According to PET-OMat-S (machine-learned potential), Cu₈O₂SeS (space group F4̄3m, No. 216) ((001) in-plane biaxial strain of -2%) has a volume of 16.9 Å³/atom.
At the PBEsol level, SnHgLi₂ (space group F4̄3m, No. 216) shows a volume of 18.9 Å³/atom.
At the r2SCAN level, TlCr₂ (space group I4/mmm, No. 139) shows a volume of 14.9 Å³/atom.
At the PET-OMat-S (machine-learned potential) level, CuPt (space group Pm3̄m, No. 221) shows a volume of 13.7 Å³/atom.
According to PBE, GaCuSi (space group P4/nmm, No. 129) ((001) in-plane biaxial strain of -3%) has a volume of 16.0 Å³/atom.
According to MACE-MPA-0 (machine-learned potential), ordered Hf₀.₄Zr₀.₆O₂ (space group C2/m, No. 12) has a volume of 11.2 Å³/atom.
According to PET-OMAD-S (machine-learned potential), ZnHgOsTa (space group P4mm, No. 99) (pressure: 8 GPa) has a volume of 15.4 Å³/atom.
According to SevenNet-0 (machine-learned potential), Ni₆CoMn (space group P4/mmm, No. 123) ((001) in-plane biaxial strain of -0.8%) has a volume of 11.0 Å³/atom.
According to PET-OMAD-S (machine-learned potential), ordered Ge₀.₂₅Si₀.₇₅ (space group R3m, No. 160) (pressure: 1 GPa) has a volume of 20.4 Å³/atom.
At the LDA level, MgPbSe₂ (space group P6̄m2, No. 187) shows a volume of 31.9 Å³/atom.
According to PET-OMat-S (machine-learned potential), Mo₃VP₄ (space group Pmm2, No. 25) has a volume of 14.2 Å³/atom.
At the PBEsol level, In2GaAl2As5 (space group R3m) shows a volume of 24.9 Å³/atom.